## GeAs2Se3 (P41212)
HSE06, on the structure from r2SCAN+rVV10 results
high-frequency dielectric constant (HSE06): 7.84

## MoAs2Te2 (R3m), (11-20) surface
r2SCAN+rVV10 results
surface energy σ: 0.84 J m⁻²

## CaCoTi2O6 (P42/nmc, #137)
r2SCAN+U results
bulk modulus B: 212 GPa

## (021)-oriented La2Pd3Si5 surface (Ibam, #72)
DFT-r2SCAN results
vacuum work function: 3.94 eV

## (20-1)-oriented Ga4NbO8 surface (C2/m, #12)
DFT-r2SCAN results
surface energy σ: 0.96 J m⁻²

## (11-22)-oriented WP surface (P-6m2, #187)
DFT-r2SCAN results
surface energy σ: 2.07 J m⁻²

## γ-In2Se3
r2SCAN+rVV10 results
shear elastic modulus: 14 GPa
E: 35 GPa

## Li5Ti8O16 (P-42m, #111)
DFT-r2SCAN results
remark: the magnetic order is undecided
magnetic energy difference ΔE = E_other − EFM (lowest-energy other order): 4 meV per magnetic atom

## Sc7O2N5 (P-1, #2)
DFT-r2SCAN results
ρ: 4.40 g/cc
E_compound − E_competing phases: -3 meV per atom
atomisation energy per atom: 6.68 eV/atom
DOS at the Fermi level: 0.19 per eV per atom

## Y5ZrN4F4 (P2/m, #10)
r2SCAN+D4 results
bulk modulus B: 122 GPa

## InAsSe (Pnma)
DFT-HSE06 results
computed smallest direct band-gap energy Eg,dir: 1.21 eV

## ScNb3O6 (R-3, #148)
r2SCANh results
maximum local magnetic moment: 0.14 Bohr magnetons
magnetisation μ0M: 0.00 T

## NiZnAl4 (P4/mmm, #123)
DFT-r2SCAN results
E_form: -0.27 eV/atom

## TaReSi4 (P4/mmm, #123), spin-orbit: if heavy
the Boltzmann equation for a metal (on r2SCAN's electron-phonon coupling, with PBEsol's spin-orbit correction) results
r2SCAN electron-phonon resistivity at room temperature, SOC-corrected where applicable: 24.18 μΩ-cm
phonon-limited resistivity at room temperature along the most conductive direction (r2SCAN, with any spin-orbit correction): 17.16 μΩ-cm
maximum-to-minimum directional resistivity ratio from r2SCAN with any spin-orbit coupling correction: 1.77
electron MFP at room temperature (r²SCAN, incl. SOC correction if any): 9.4 nm
Drude relaxation time at room temperature: 14.1 fs
ρ(300 K) for 8 nm × 8 nm wire (r2SCAN, SOC-corrected where applicable): 23.1 μΩ-cm

## CsCuAuVTe4 (Pna21, #33)
r2SCAN+rVV10 results
E_form: -0.50 eV/atom

## thortveitite-type In2Si2O7, temperature: 300
Boltzmann equation in r2SCAN results
r2SCAN BTE lattice thermal conductivity at room temperature, averaged over x, y and z: 9.37 W/m-K
κ_lat along the lowest-conductivity axis (T = 300 K, r²SCAN): 8.10 W/m-K
ratio of κL in the most conductive direction to that in the least conductive at room temperature (Boltzmann transport, r²SCAN): 1.35
average frequency-normalised phonon linewidth at room temperature (Boltzmann transport, r2SCAN): 1.66 %
ratio of coherence conductivity κc to total lattice thermal conductivity κL at room temperature (BTE with the r2SCAN functional): 2.77 %